Computed values

r²SCAN+rVV10 run on initially bare amorphous HfO2, after adsorbing 5.0 HF per nm², 1.20 nm² cell (remark: a rebuilt layer, which a real surface needn't reach; from a provisional projection; one patch of a glass that a learned potential made) finished: ICOHP_avg,before of retained O–Hf back bonds for surface O that ends up bonded to 1 added H = -6.20 eV, mean ICOHP of the intact O–Hf back bonds after modification, for surface O bonded to 1 added H = -3.95 eV